TASK predicts that carbon diselenide (CSe₂) [Pbcn, orthorhombic] (remark: doubtful) has an electron effective mass m* of 1.68 m_e.
MS1 gives CB4Cl6O [R3m] an electron effective mass m* of 2.89 m_e.
DFT-HSE06 gives silver dicyanamide (AgC₂N₃) [Cmcm, orthorhombic] an electron effective mass m* of 0.44 m_e.
DFT-r2SCAN gives Sn₂HfSrO₆ [F4̄3m, cubic] (remark: doubtful) an electron effective mass m* of 0.37 m_e.
DFT-r2SCAN gives AlSr₂BaO₄F [I4/mcm, tetragonal] (-2.4% biaxial strain in the (110) plane) an electron effective mass m* of 1.11 m_e.
LAK predicts that Zn₇MgO₈ [P3m1, trigonal] has an electron effective mass m* of 0.24 m_e.
DFT-PBEsol predicts that Bi₂AgLiSe₄ [P2/m, monoclinic] (remark: doubtful: the gap is so narrow that the bands may be inverted) has an electron effective mass m* of 0.15 m_e.
DFT-r2SCAN gives BiAg₃Rb₂NaSb [R3m, rhombohedral] an electron effective mass m* of 0.29 m_e.
DFT-PBEsol predicts that alpha-stannous pyrophosphate has an electron effective mass m* of 0.77 m_e.
HSE06+D3(BJ) predicts that ZrP2O6F2 [P-3m1] has an electron effective mass m* of 1.05 m_e.
WC predicts that graţianite (Bi₂MnS₄) (spins ferromagnetic) has an electron effective mass m* of 0.31 m_e.
DFT-r2SCAN gives NiMg₂CaSe₄ [Fmmm, orthorhombic] (remark: doubtful) an electron effective mass m* of 2.95 m_e.